Calculated properties

| crystal | symmetry | system | theory | remark | me* [m_0] |
|---|---|---|---|---|---|
| monoclinic Al₂BCu₄InS₈ | C2 | -1% biaxial strain in the (001) plane | r2SCAN meta-GGA | - | 0.30 |
| monoclinic C₆H₈Cl₂N₂Pd | P2/c | +2% biaxial strain in the (010) plane, other dimensions held | BEEF-vdW | - | 1.83 |
| trigonal SrNb₂O₆ (strontium metaniobate) | P3̄1m | - | mBJ | doubtful | 5.01 |
| cubic Ba2BiTaO6 | Fm-3m | - | r2SCAN meta-GGA | - | 0.77 |
| PbZrO3 | Pbam | +3% biaxial strain in the (001) plane, other dimensions held | r2SCAN meta-GGA | doubtful | 0.41 |
| triclinic C₇H₁₀NO₅P | P1̄ | at 2 GPa | r2SCAN+D3(BJ) | - | 2.29 |
| rhombohedral ClHSZr | R3m | - | r2SCAN+D3(BJ) | - | 1.03 |
| SnPt2O6 | C2/m | +1.5% shear strain between [001] and [010] | r2SCAN+D3(BJ) | doubtful | 0.97 |
| Hf2ZrNi4As4 | I-42m | on the lattice of Hf2ZrNi4Sb4 | DFT (PBEsol) | doubtful | 0.49 |
| Pb₂SeTe | - | two-dimensional crystal | r2SCAN meta-GGA | doubtful | 0.20 |
| MgZnSe2 | Pmc21 | - | r2SCAN meta-GGA | - | 0.18 |
| tetragonal strontium zirconium trioxide | I4/mcm | at 6 GPa | HSE06 hybrid DFT | - | 0.65 |
| trigonal Ba₂GaIn₃O₈ | P3 | - | DFT (PBEsol) | - | 0.28 |
| monoclinic AgGaOS | P2₁/c | - | DFT (PBEsol) | - | 0.29 |
| tetragonal Cl₅MoORb₂ | I4mm | on the lattice of K2MoOCl5 | DFT (PBEsol) | doubtful | 1.58 |
| triclinic MnC₁₈N₅H₁₆O₄ | P1̄ | +4.5% uniaxial strain along [001], other dimensions held | r2SCAN+rVV10 | doubtful | 3.01 |